First-principles data

LAK on r²SCAN geometries predicts that an O atom (bonded to 2 In and 2 Zn; to 2 In and 1 Zn without the defect; 3.40 Å from the defect) at interstitial H (charge +1; as a hydroxyl; nearest metals In at 2.8 Å, Zn at 2.9 Å, In at 3.0 Å, Zn at 3.0 Å and In at 3.1 Å) in a-InGaZnO$_{4}$ at a low density of 5.24 g/cm³ (remark: such values missed their lab check; a learned potential made the glass; includes a lasting rearrangement of the glass) has a ¹⁷O quadrupole coupling constant (C_Q) of 1.42 MHz.